Computed values

| Formula | Space group | System | Theory | Remark | Result |
|---|---|---|---|---|---|
| HfO2 | Pca21 | C on O's site next to C on O's site, charge +1, spin 1/2, on the O site with 4 Hf at a mean 2.18 Å and the O site with 4 Hf at a mean 2.18 Å, about C1 symmetry, nucleus: Hf with 6 O at 2.02 to 2.26 Å and 1 C at 2.43 Å, 2.43 Å from the atom with the most spin | DD-PBE0 on HSE06 geometries | hardly checked against measurements for such a metal; the electron may be partly the host's own; the orbital term is left out, and may be large; the isotropic part lacks core polarization | ¹⁷⁷Hf Fermi contact hyperfine interaction -11.6 MHz; axial part (A∥ − A$_{iso}$)/2 of the ¹⁷⁷Hf hyperfine tensor -0.50 MHz |
| gas-phase reaction of RuH$_{2}$(PF$_{3}$)$_{3}$ with SiH$_{2}$Cl$_{2}$ giving the oxidative-addition product RuH$_{3}$(SiHCl$_{2}$)(PF$_{3}$)$_{3}$ | - | - | ωB97X-D3(BJ) | - | Hirshfeld charge on Ru in the product 0.01 e |
| a-SiOCN (11 at.% H, Si$_{40}$O$_{40}$N$_{18}$C$_{10}$H$_{14}$ supercell) | - | reaction Si-C + HCl → Si-Cl + H-C of one molecule with one Si-C bond, attack on Si bonded to 2 O and 2 C, cleaving one typical 1.88 Å bond to C that carries 2 H and 2 Si, at 106°, 107° and 120° to that bond | r²SCAN+rVV10 | barely checked against measurements; the glass is a bond-switching model; probably about 0.2 eV too low, to judge by coupled cluster on molecules | energy of the activated complex relative to the free gas and the bare glass 1.56 eV; ΔE‡ relative to the molecule's lowest minimum beside the bond 2.03 eV |
| the reaction SiH3N(CH3)2* → SiH2N(CH3)2* + H* on Si-terminated PtSi(011) (axes b < a < c) precovered with 5.1 F per nm² | - | 1.58 nm² cell | r²SCAN+rVV10//rev-vdW-DF2 | the same calculation in rev-vdW-DF2 missed its lab check on clean surfaces' barriers; the surface itself rearranges; the layer rearranges into a higher form than its reference, and a lower one may exist; any barrier to entering the layer is left out; DFT didn't follow the whole path | E$_{TS}$ − E(gas-phase reactant) -0.36 eV |
| wurtzite AlN | P6$_{3}$mc, hexagonal | germanium at the aluminum position neighboring carbon at the nitrogen position, charge +1, spin 1/2, about Cs symmetry, nucleus: Al with 4 N at 1.88 to 1.93 Å, 4.81 Å from the atom with the most spin | hybrid DFT (HSE06) | - | ²⁷Al quadrupolar coupling constant 4.69 MHz; quadrupole asymmetry parameter 0.04; ∫(ρ↑ − ρ↓) dV over the atom's Voronoi cell 0.005 electrons; integrated p spin density inside the atomic PAW sphere 0.003 electrons; d-orbital spin population in the atom's PAW sphere 0.001 electrons |
| gaseous PHCl2 | - | name: dichlorophosphine | binary-encounter-Bethe (BEB) theory on G0W0 levels//ωB97X-D3(BJ) | not checked against measurements | σ$_{ion}$ (total, electron impact, 100 eV) 10.1 Å²; σ$_{ion}$ (total, electron impact, 200 eV) 7.68 Å²; σ$_{ion}$ (total, electron impact, 500 eV) 4.33 Å²; σ$_{ion}$ (total, electron impact, 1000 eV) 2.58 Å² |
| rhombohedral Bi$_{2}$Se$_{3}$ | - | chromium at the bismuth position | DD-RSH-CAM | this method missed its lab check on levels | zero-phonon line for hole capture in charge state -1 0.49 eV; relaxation energy for hole capture in charge state -1 0.51 eV; average phonon energy for hole capture in charge state -1 15 meV; lower bound on the HR factor for hole capture at charge -1 35.3; classical NMP hole-capture barrier (initial charge state -1) 0.00 eV |
| CuCl$_{2}$(001) surface | - | reaction Cu* + 2 Cl* + 2 Htfac(g) → Cu vacancy + Cu(tfac)2(g) + 2 HCl(g) (tfac = trifluoroacetylacetonate) at a top Cu atom (originally bonded to 4 Cl), periodic surface cell, 1.67 nm² in area | HSE06-D3(BJ)//r²SCAN+rVV10 | r2SCAN+rVV10 missed its lab check on which materials etch; a lower magnetic state may exist; its electronic state is in doubt | overall reaction energy, normalized per atom removed 3.27 eV |
| ZB InP | - | phosphorus antisite on the indium site, charge +1, Td symmetry, local vibrational mode: the highest of 4, mostly of atoms other than the defect's P, 2-fold degenerate, in a phonon gap | DFT (r2SCAN) | its lab check passed, but had no case like this; the structure changed as it relaxed; the cell may be too small | harmonic frequency 285 cm^-1; harmonic frequency calculated in the 64-atom host supercell with one k-point 282 cm^-1 |
| the reaction Ir(C2H4)* → Ir* + C2H4* on Ir(111) precovered with 5.8 N per nm² | - | 1.03 nm² cell | harmonic transition-state theory on rev-vdW-DF2 | this method missed its lab check on clean surfaces' barriers; the surface itself rearranges; only an estimate, as no saddle converged | base-10 logarithm of the forward reaction rate constant in s⁻¹ at 200 °C -10.5; base-10 logarithm of the forward reaction rate constant in s⁻¹ at 300 °C -6.7; base-10 logarithm of the forward reaction rate constant in s⁻¹ at 400 °C -4.0; log10 of the reverse rate constant in s⁻¹ at 300 °C, per site at unit coverages -0.4 |
| BPSG (Si$_{28}$B$_{6}$P$_{4}$O$_{75}$ model, Si:B:P = 14:3:2) | - | reaction P=O + HCl → P(Cl)-OH of one molecule with one P=O bond, selected typical bond: 1.45 Å, bonds from target P to O: 1.45, 1.56, 1.56 and 1.58 Å, coordination of the double-bond O: 1 P | r²SCAN+rVV10 | not checked against measurements; the glass is a bond-switching model; includes a lasting rearrangement of the glass | relative energy ΔE of the reactant complex (free gas + empty glass = 0) -0.45 eV |
| Co substituting for Si at the Σ9 (221)[1$\bar{1}$0] symmetric tilt grain boundary of fluorite CoSi$_{2}$ | - | 0.79 solutes per nm² of boundary | DFT (r2SCAN) | not checked against measurements; a lower, rearranged form isn't counted | E$_{seg}$ at the most stable site vs. the same site type in bulk CoSi$_{2}$ (negative if bound) -0.65 eV |
| amorphous indium-zinc oxide (1:5 In:Zn) | - | O atom (neighbours Zn at 1.94 Å (which has 3 O), Zn at 1.98 Å (4 O), Zn at 2.05 Å (4 O), Zn at 2.25 Å (3 O); 2.91 Å from the defect) at an O vacancy (charge 0; the missing O was bonded to 1 In and 3 Zn; nearest metals Zn at 1.5 Å, Zn at 2.0 Å, Zn at 2.4 Å, In at 2.5 Å and Zn at 3.1 Å) | DFT (r2SCAN) | such values missed their lab check; a learned potential made the glass | ¹⁷O NMR quadrupolar coupling parameter C_Q -2.62 MHz; η (EFG) 0.57 |
| loss of one Cl atom from adsorbed AlH(CH$_{3}$)Cl to the surface, forming AlH(CH$_{3}$)* and Cl*, on Al-terminated NiAl(100) | - | - | rev-vdW-DF2 | this method puts whole depositions too far uphill | reaction energy relative to isolated adsorbed species, without coadsorbate interactions -0.27 eV |
| amorphous mixed oxide of indium, gallium and zinc in the atomic proportions 2:1:3 | - | O atom (neighbours Ga at 1.81 Å (which has 4 O), Zn at 2.03 Å (4 O), In at 2.07 Å (5 O)), pristine structure from quench run 7, 1 eV line broadening, absolute energy scale set by the measured peak of ZnO | r²SCAN with half a core hole | such values missed their lab check; a learned potential made the glass | oxygen K-edge XAS onset (0.25 Mb cross-section threshold) 531.72 eV; O K-edge XAS intensity-weighted average energy (IWAE, 528–548 eV) 539.07 eV; O K-edge XANES peak energy (peak 1 of 2) 537.1 eV; O K-edge NEXAFS peak energy (2nd peak out of 2) 540.1 eV |
| amorphous mixed oxide of indium, gallium and zinc in the atomic proportions 5:1:3 | - | 13 non-hydroxyl O atoms (those within 4 Å of the defect) at interstitial H (charge +1; as a hydroxyl; nearest metals Ga at 2.3 Å, In at 2.5 Å, Ga at 2.8 Å, In at 2.9 Å and Zn at 3.0 Å) | DFT (r2SCAN) | not checked against measurements; a learned potential made the glass; includes a lasting rearrangement of the glass; without the cell's charged background, about 0.2 eV higher per unit of positive charge | mean initial-state ΔE$_{B}$(O 1s) relative to the same atoms with no defect 0.03 eV |
| GaAs | F$\bar{4}$3m, cubic | beryllium interstitial at the As-core 90-degree Shockley partial, Burgers vector 1/6⟨112⟩, line along ⟨110⟩, glide plane (111), core structure: glide set, with the double-period reconstruction, one defect per 16.0 Å of line | DFT (r2SCAN) | - | shortest interatomic distance from Be in the bulk crystal (charge state +2) 2.41 Å; Löwdin atomic charge on Be in the bulk (q = +2) 1.48 e |
| hydroxylated MgO(111) surface (13.1 bridging OH/nm²) | - | band of the O-H stretch of hydrogen-bonded OH bonded to three Mg (the lower in wavenumber of 2 such; one mode per cell) at the reacting site after the step O-H* + Hf(NMe2)4 → O-Hf(NMe2)3* + HNMe2, computational cell 0.9 nm² in area | r²SCAN+rVV10 | the product may have lower forms | average length of the stretching bonds 0.976 Å; interatomic force constant along the bond axis, from the Cartesian Hessian 41.6 eV/Å²; H···N H-bond distance 1.91 Å |
| H-covered Ge(001)-2×1 | - | reaction Ga(CH3)3(g) + H* → Ga(CH3)2* + CH4(g) (exchange with a surface group; the two bonds swap partners) at a surface Ge atom, 2.56 nm² cell | RPBE//r²SCAN+rVV10 | not checked against measurements | reactant adsorption energy (negative if bound) 0.27 eV; reaction energy from separated reactants to separated products -0.84 eV; energy of reaction from isolated reactants to adsorbed products, before any product desorbs -0.61 eV; desorption energy E$_{des}$ (gaseous product) -0.23 eV |
| gas-phase formation of TiH$_{4}$ and HF from TiH$_{3}$F and H$_{2}$ by protonolysis | - | - | ωB97X-D3(BJ) | - | ΔS of reaction at 1 bar and 298 K 9.6 J/(mol K); reaction zero-point energy change ΔE$_{ZPE}$ 4.6 kJ mol⁻¹ |
| sapphire (Al$_{2}$O$_{3}$) | - | tantalum at the aluminum position, q = 0, S = 1, approximate C3 symmetry | hybrid DFT (HSE06) | - | total spin-up minus spin-down population of the Al atoms 0.07 electrons; total spin-up minus spin-down population of the O atoms 0.52 electrons; total spin-up minus spin-down population of the Ta atoms 1.41 electrons |
| a single Ir adatom on Pt(111) under 3% of biaxial tension | - | - | transition-state theory on PBEsol | not checked against measurements; functionals disagree on its spin; the prefactor is assumed, and may be tenfold off | per-path rate constant for adatom exchange with a surface atom at 25 °C 7.5 s⁻¹; per-path rate constant for adatom exchange with a surface atom at 100 °C 1700 s⁻¹; per-path rate constant for adatom exchange with a surface atom at 250 °C 800000 s⁻¹; per-path rate constant for adatom exchange with a surface atom at 400 °C 2.4e+07 s⁻¹ |
| Ag | Fm$\bar{3}$m, cubic | single vacancy neighboring a nitrogen interstitial | LAK + defect scattering theory | - | residual resistivity per atomic percent in the dilute limit 9.87 μΩ cm per at.% |
| Ti-site K in amorphous TiN | - | averaged over the different sites | RPBE on r²SCAN geometries | not checked against measurements; a learned potential made the glass | E$_{sub}$ with μ_K and μ_Ti set to the bulk elements 4.08 eV |
| α-cristobalite SiO2(101) with 4.9 single silanols per nm² | - | band of the bend of OH bonded to Hf and Si (one mode per cell) at the reacting site after the step O-HfI3* + H → O-HfI2* + HI (earlier: HfI4 binds at O-H and loses I as HI), 1.6 nm² cell | r²SCAN+rVV10 | such values missed their lab check in r2SCAN+rVV10; the product may have lower forms | harmonic vibrational frequency 1125 cm^-1; harmonic frequency of the deuterated isotopologue (D replacing H) 854 cm^-1 |
| otherwise H-covered Si(110) | - | loss peak (mostly the Si-H stretch of SiH bonded to three Si; the lower in wavenumber of 2 such) in the infrared difference spectrum (after less before, reacting groups only, field normal to the surface, 20 cm-1 line width) of the step SiCl4(g) → SiCl3* + Cl* (at two bonded surface atoms (bare Si and bare Si)), 1.3 nm² cell | r²SCAN+rVV10 | the product may have lower forms | harmonic vibrational frequency 2140 cm^-1 |
| interstitial H near the Si$_{3}$N$_{4}$/Si(111) interface | - | distance to interface 2 = 0.1 Å, in a-Si$_{3}$N$_{4}$, CN(N) = 1 at q = +1, CN(Si) = 1 at q = -1 | TASK | one site in one model; the same calculation in HSE06 missed its lab check | effective U for charge state 0 0.12 eV |
| Al(acac)(CH$_{3}$)$_{2}$* on Cu(111) | - | acac: acetylacetonate | RPBE//rev-vdW-DF2 | the same calculation in rev-vdW-DF2 missed its lab check | surface binding energy of the adsorbate, E$_{b}$ (negative if bound) 0.38 eV; formation energy ΔE$_{f}$ with respect to solid aluminum and gaseous CH$_{4}$, H$_{2}$O and H$_{2}$ 6.17 eV |
| hexagonal GaN | - | zinc at the gallium position neighboring beryllium at the gallium position, charge -1, spin 1/2, about C1 symmetry, nucleus: Ga with 4 N at 1.95 to 1.97 Å, 4.59 Å from the atom with the most spin | hybrid DFT (HSE06) | the sign means little, as η is near 1 | C$_{Q}$(⁶⁹Ga) 6.07 MHz; quadrupole asymmetry parameter 0.98 |
| Si-Si bond oxidation by H$_{2}$O$_{2}$ in water (silicon cluster model Si(SiH$_{3}$)F$_{2}$-SiH$_{3}$) | - | one-step oxidation at an etchant concentration of 1 mol/L, without further explicit waters | ωB97M-V/SMD//B3LYP-D4 | this method missed its lab check | electronic energy of the reactant complex relative to the isolated reactants -20.0 kJ mol⁻¹; ΔE$_{elec}$ of the product complex vs. separated reactants -584.7 kJ mol⁻¹ |
| hafnon (HfSiO$_{4}$) | - | copper at the hafnium position, total magnetic moment 1 μB for q = -2 and 0 μB for q = -3 | DFT (r2SCAN) | such values missed their lab check | FWHM at 0 K of the luminescence from electron capture by a centre of charge -2 0.51 eV; PL FWHM (0 K, hole capture, initial charge -3) 0.52 eV |
| substitutional Ga at the Ni site 1.6 Å below the Ni/Si-terminated NiSi(010) surface | - | shortest axis b, longest axis c | rev-vdW-DF2 | metastable, as a structure with a displaced host atom lies lower | height h of Ga above the top atoms of the bare surface -1.29 Å; off-center displacement of Ga 0.36 Å; nearest Ga–Ni separation 2.47 Å; nearest Ga–Si separation 2.48 Å; partial charge on Ga from Bader analysis 0.17 e; maximum atomic displacement d$_{max}$ in the host 0.50 Å |